dissociation of adsorbed AlI into adsorbed Al and I on Al/Co-terminated CoAl(110) precovered with 6.6 O per nm², surface cell area 0.91 nm² | harmonic transition-state theory on r2SCAN+rVV10//rev-vdW-DF2 (remark: the same calculation in rev-vdW-DF2 missed its lab check on clean surfaces' barriers; the energy of spin polarization is rev-vdW-DF2's; any barrier to entering the layer is left out; the slab's lower magnetic state isn't used) | log10 of the reactive sticking coefficient at 300 °C, neglecting site blocking by the layer: 0.0
decomposition of surface-bound O3 to surface-bound O2 and O on Ir(211) already carrying 9.1 O adatoms per nm², surface cell area 1.09 nm² | harmonic transition-state theory on r2SCAN+rVV10//rev-vdW-DF2 (remark: the same calculation in rev-vdW-DF2 missed its lab check on clean surfaces' barriers; the layer has a lower arrangement that the search missed; the layer rearranges into a higher form than its reference, and a lower one may exist; the search may have missed a lower arrangement of the layer; any barrier to entering the layer is left out; no saddle, as the path falls straight to the products) | log10 of the reactive sticking coefficient at 300 °C, neglecting site blocking by the layer: 0.0